reaction AlH3Cl* + ZrCl3* → ZrHCl3* + AlH2Cl* on D0₂₃-structured ZrAl3(110) with Al termination by rev-vdW-DF2 (remark: this method missed its lab check) -> activation energy relative to the separately adsorbed reactants 0.12 eV
reaction Ir(C2H4)2(acac)* + O* → Ir(C2H4)2* + CH3C(O)2CHC(CH3)O* on Ir(100), acac: acetylacetonate by rev-vdW-DF2 (remark: this method missed its lab check; the path may rise further; only an estimate, as no saddle converged) -> activation energy relative to the separately adsorbed reactants 0.94 eV